Simulation summary

According to optB88-vdW, orthorhombic PdSi (under biaxial strain of -3.6% in the (100) plane) has a calculated band gap E_g of 0.0 eV. Experimentally, unstrained PdSi (B31, Pnma) has a band gap of 0 eV (a metal, no gap).
According to rVV10, K2YO6I (Fm-3m, #225) has a V/N of 14 A^3/atom.
At the DFT (r2SCAN) level, V2MoCr (F-43m, #216) (under biaxial strain of +1.5% in the (001) plane) shows a minimum optical phonon frequency ω_min at the Γ point (imaginary modes negative) of 236.7 cm⁻¹.
At the GFN1-xTB (tight binding) level, PbSe2 (I4/mcm) (at 0.5 GPa) shows a minimum optical phonon frequency ω_min at the Γ point (imaginary modes negative) of 33.85 cm⁻¹.
According to PBE0, Lu2Y2GaN5 (R-3m, #166) (at the lattice parameters of Lu2In2GaN5) has a calculated smallest direct gap of 2.680 eV.
According to r2SCAN+D3(BJ), YGa4AlN6 (P3m1, #156) has a minimum optical phonon frequency ω_min at the Γ point (imaginary modes negative) of 31.93 cm⁻¹, a direction-averaged optical dielectric constant of 5.658, a directionally averaged long-wavelength refractive index of 2.379 and a Δn (n_e − n_o) of -0.070.
According to PET-OMAD-S (machine-learned potential), InAl5As4P2 (P3m1, #156) has a V/N of 23 A^3/atom.
At the hybrid DFT (HSE06) level, SrAs2O6 (C2/m, #12) shows a calculated band gap E_g of 4.1 eV.
At the PET-OMat-S (machine-learned potential) level, Nb3Pt2 (I4/mmm, #139) shows a Voigt–Reuss–Hill shear modulus of 62.26 GPa, a VRH-averaged elastic modulus E of 169.9 GPa, an elastic stiffness c11 of 377.6 GPa, an elastic stiffness c12 of 99.17 GPa, an elastic stiffness c13 of 143.1 GPa and an elastic stiffness c33 of 350.3 GPa.
At the PET-OMat-S (machine-learned potential) level, PdCuIn4 (I422, #97) shows a V/N of 21 A^3/atom.
According to DFT (LDA), NbPt3S8 (P-3m1, #164) (remark: doubtful: it relaxed to a cell whose proportions differ from the given one's by over 8%) has a bulk modulus B of 59 GPa.
According to PET-OMAD-S (machine-learned potential), YAgSe2 (C2, #5) has a bulk modulus B of 60 GPa.
According to rVV10, GaSF (R3m, #160) (at p = 6 GPa) has a minimum optical phonon frequency ω_min at the Γ point (imaginary modes negative) of 120.8 cm⁻¹.
According to DFT (r2SCAN), Mg4Pd3AuAl2 (C2) has an average distance from Pd to its 10 nearest neighbors of 2.749 Å and an average distance from Au to its 10 nearest neighbors of 2.786 Å.
At the DFT (r2SCAN) level, ordered CoS0.5Te0.5 (P-4m2, #115) shows a minimum optical phonon frequency ω_min at the Γ point (imaginary modes negative) of 87.76 cm⁻¹.
According to r2SCAN+SOC, MoPt (Pmma, #51) (under biaxial strain of -2.4% in the (010) plane) has a D(E) averaged from about 0.2 eV below to about 0.2 eV above E_F of 0.701 states/eV per atom, a mean Fermi velocity ⟨v_F⟩ of 3.574 10⁵ m/s, an energy relative to the unstrained structure of 34.39 meV per atom and a mean in-plane normal stress in the tension-positive convention of -15.05 GPa.